Calculated properties

SiH3 adsorbed on Si-precovered Rh(211) with 3.7 Si atoms per nm², slab area 1.07 × 10⁻¹⁴ cm² per cell by r2SCAN+rVV10//rev-vdW-DF2 (remark: the same calculation in rev-vdW-DF2 missed its lab check on clean surfaces; an adsorbed state may be short-lived; the slab's lower magnetic state isn't used) => formation energy ΔEf with respect to gaseous SiH4 and H2 -2.79 eV